Computed values

[MACE-MPA-0 (machine-learned potential)] tetragonal CrGeO₄ [No. 113]: frequency of the lowest Γ-point optical mode (negative values denote imaginary frequencies) = 140.2 cm^-1
[PBEsol] tetragonal MnMg₄Se₄Te [No. 82]: calculated bandgap = 1.76 eV
[MS1] alpha-WB, biaxially strained by +0.5% in the (110) plane: electronic DOS in a window of about ±0.2 eV centered on the Fermi energy = 0.295 states/eV per atom
[GFN1-xTB (tight binding)] rhombohedral ordered AlP₀.₂As₀.₈ [No. 166], +3.6% uniaxial deformation along [0001]: mean atomic volume = 16.8 A^3/atom
[PBEsol] tetragonal ordered Cd₀.₂₅Zn₀.₇₅O [No. 115] (remark: without LO-TO splitting): highest-frequency Γ mode without LO–TO splitting = 523 cm^-1
[rMGGAC] beta-SnSe [Cmcm], at 1 GPa (remark: doubtful: the run may have ended in a false, metastable or unconverged electronic or spin state): calculated minimum direct band gap = 0.615 eV [experiment: SnSe (Pnma) at ambient pressure: smallest direct gap 1.3 eV (bulk)]
[r2SCAN] Ni5Pd [P4/mmm], spins ferromagnetic: electronic DOS in a window of about ±0.2 eV centered on the Fermi energy = 1.277 states/eV per atom, spin polarization around the Fermi energy = -76.30 %, largest on-site spin moment = 0.811 μB
[rMS-RPBEl] cubic FeH₃ [No. 221]: electronic DOS in a window of about ±0.2 eV centered on the Fermi energy = 0.438 states/eV per atom, average Fermi velocity = 3.649 10⁵ m/s, spin polarization around the Fermi energy = -75.61 %, largest on-site spin moment = 0.676 μB
[r2SCAN] rhombohedral BiIn₂Cu [No. 160], under 6 GPa: electronic DOS in a window of about ±0.2 eV centered on the Fermi energy = 0.387 states/eV per atom, average Fermi velocity = 9.865 10⁵ m/s
[M06-SX] orthorhombic C₆H₁₁NO₂ [No. 33], under 8 GPa: calculated minimum direct band gap = 6.714 eV
[HSE06] tetragonal Pt₆TaGe [No. 123]: incompressibility = 248 GPa
[PBEsol] rhombohedral Hg₂Cd₅Se₂Te₅ [No. 160]: mean atomic volume = 32.6 A^3/atom